Simulation summary

Within DFT (PBEsol), Pt2Ni18Mg3B6 in Immm, No. 71 (closely spaced impurity pair) is found to have a minimum Pt–Pt separation of 2.570 angstrom.